Task: estimate the r²SCAN+rVV10 result for the reaction hexyne → C6H10* (in which the surface's Si-Si bond parts; hexyne = 3-hexyne) on Si(100)-(2×1) with two H per dimer, one on each dimer atom (1.18 nm² cell).
Answer: length of the new C-Si bond in the product (shorter of two) 1.89 Å and length of the new C-Si bond in the product (longer of two) 1.89 Å

Task: estimate the r²SCAN+rVV10 result for the ligand transfer F* + Al(CH3)3 → CH3* + AlF(CH3)2, which hands CH3 to a top Si atom (originally bonded to 3 O and 1 F) on non-crystalline SiO2 with 4.1 F atoms per square nanometre (1.45 nm² cell) (remark: one patch of a glass that a learned potential made).
Answer: r(C–Si) for the newly formed bond, product 1.83 Å